Simulation summary

Within r2SCAN+rVV10, CsYZnTe3 in Cmcm is found to have a hole mass (along a) of 0.19 m_e, a hole mass (along c) of 1.3 m_e and a hole mass (along b) of 2.4 m_e. Within r²SCAN, NaPb₂IO₆ in P2₁/c is found to have a hole mass (along b) of 1.2 m_e, a hole mass (at 2° from the normal to the ab plane) of 2.6 m_e and a hole mass (at 2° from a) of 6.3 m_e. defect stannite zinc gallium selenide in I-42m was studied in r²SCAN, where its hole mass (in the ab plane) equals 0.55 m_e and its hole mass (along c) equals 0.82 m_e. Within r²SCAN, CuMoC₂O₄NH₅ in P-1 is found to have a hole mass (at 12° from c) of 8.4 m_e, a hole mass (at 16° from [1−10]) of 31 m_e and a hole mass (at 9° from [110]) of 44 m_e.